compound & case & method & remark & result \\
\hline
interstitial N at the Σ3 (111)[1-10] symmetric tilt grain boundary in fluorite NiSi2 & one impurity atom per 0.88 nm² & r²SCAN & not checked against measurements & ground-state-site segregation energy from an interstitial site in bulk NiSi$_2$ (negative if energetically favourable) -0.80 eV \\
H in an interstitial site at the Si-terminated 3C-SiC(111)/Si-terminated NiSi$_2$(111) coincidence boundary & areal solute density 1/1.13 nm⁻², commensurate 9:13 surface cells, θ = 13.9°, ε(SiC) = 2.9%, 2.9% & GGA-PBEsol & not checked against measurements; an idealized interface, with no sites tried inside the SiC & ground-state-site segregation energy from an interstitial site in bulk NiSi$_2$ (negative if energetically favourable) -1.14 eV \\
interstitial N at the metastable form of the coincidence interface of Si-terminated NiSi2(111) with O-terminated α-quartz SiO2(0001) & one solute atom per 0.88 nm², matched at 7:4 surface cells, rotated by 19.1°, SiO2 strained by 2.4% and 2.4% & GGA-PBEsol & not checked against measurements; an idealized interface, with no sites tried inside the SiO2; the partner has distorted; the clean interface may be only metastable & ground-state-site segregation energy from an interstitial site in bulk NiSi$_2$ (negative if energetically favourable) -2.66 eV \\
interstitial O at the metastable form of the coincidence interface of Si-terminated NiSi2(111) with N-terminated TiN(111) & solute at the most stable interstitial site, one per 0.88 nm², 7:12 coincidence cell, 10.9° rotation, TiN strained by -2.8% and -2.8% & r²SCAN & not checked against measurements; an idealized interface, with no sites tried inside the TiN; the clean interface may be only metastable & segregation energy, E$_{seg}$, with the solute at an interstitial site in bulk NiSi$_2$ as reference (negative for attraction) -1.59 eV \\